Simulation summary

Crystal  Symmetry  Case  Functional  Electron affinity χ [eV]
cubic SiAs4Se8  #216  (3 1 1) surface plane, outermost layer a half-occupied layer of Se, subsurface Si and 2 As, from the bulk band edges  HSE  4.42
BaZn(CO3)F2  P63/m  (10-12) surface, ending in F over O, from the bulk band edges  HSE  1.54
BaAg6F12  R-3m  (10-11) surface, ending in half a plane of BaF2 over F, from the bulk band edges  r²SCAN  5.84
tetragonal GaIn2As3  #119  (1 0 0) surface plane, outermost layer GaIn2As3, subsurface GaIn2As3, from the bulk band edges  r²SCAN+rVV10  4.80
orthorhombic CuBiSe2  #62  (1 0 0) surface plane, outermost layer Se, subsurface Se and Bi, from the bulk band edges  HSE  3.66
Al(IO3)3  P63  (11-20) surface, ending in half a plane of Al over O, from the bulk band edges  r²SCAN  4.07
orthorhombic HfZrO4 (HZO)  #65  (1 1 0) surface plane, outermost layer O, subsurface Hf, from the bulk band edges  r²SCAN  3.74
rhombohedral VTiO3  #148  (01-12) surface plane, outermost layer O, subsurface O and TiV, from the bulk band edges  HSE  2.56